Relaxed structures from a DFT study of a free-standing 1.45 nm thick (010) film of PtSi (Pnma); 8 atomic layers

They can include metastable forms, forms that only their symmetry keeps from distorting, and reference structures, such as a clean host or a free molecule. Many lattices were held, and may come from another functional.

A film (16 Pt and 16 Si atoms), relaxed in PBEsol:
32
Lattice="5.6158 0 0 0 5.953 0 0 0 27.6" pbc="T T F"
Si 4.61 3.354 7.556
Si 1.802 5.575 7.556
Pt 5.57 1.169 7.745
Pt 2.762 1.807 7.745
Si 3.853 0.478 9.322
Si 1.045 2.499 9.322
Pt 2.808 4.17 9.328
Pt 0 4.759 9.328
Pt 0.026 1.141 11.139
Pt 2.834 1.835 11.139
Si 4.624 3.462 11.103
Si 1.816 5.468 11.103
Si 3.814 0.484 12.904
Si 1.006 2.493 12.904
Pt 2.798 4.134 12.915
Pt 5.606 4.795 12.915
Pt 0.01 1.158 14.685
Pt 2.818 1.819 14.685
Si 4.61 3.46 14.696
Si 1.802 5.469 14.696
Si 3.8 0.485 16.497
Si 0.992 2.491 16.497
Pt 2.782 4.118 16.461
Pt 5.59 4.812 16.461
Pt 0 1.194 18.272
Pt 2.808 1.783 18.272
Si 4.571 3.454 18.278
Si 1.763 5.475 18.278
Pt 2.853 4.146 19.855
Pt 0.046 4.784 19.855
Si 3.813 0.378 20.044
Si 1.006 2.599 20.044

A film (16 Pt and 16 Si atoms), relaxed in r2SCAN:
32
Lattice="5.6158 0 0 0 5.953 0 0 0 27.6" pbc="T T F"
Si 4.613 3.346 7.506
Si 1.805 5.583 7.506
Pt 5.573 1.164 7.701
Pt 2.765 1.813 7.701
Si 3.848 0.481 9.278
Si 1.04 2.496 9.278
Pt 2.784 4.185 9.297
Pt 5.592 4.744 9.297
Pt 0.044 1.151 11.118
Pt 2.852 1.825 11.118
Si 4.623 3.463 11.088
Si 1.815 5.467 11.088
Si 3.811 0.48 12.896
Si 1.003 2.496 12.896
Pt 2.782 4.14 12.91
Pt 5.589 4.789 12.91
Pt 0.026 1.164 14.69
Pt 2.834 1.813 14.69
Si 4.613 3.457 14.704
Si 1.805 5.473 14.704
Si 3.8 0.486 16.512
Si 0.993 2.49 16.512
Pt 2.764 4.128 16.482
Pt 5.572 4.802 16.482
Pt 0.024 1.209 18.303
Pt 2.832 1.768 18.303
Si 4.576 3.457 18.322
Si 1.768 5.472 18.322
Pt 2.851 4.14 19.899
Pt 0.043 4.789 19.899
Si 3.811 0.37 20.094
Si 1.003 2.607 20.094
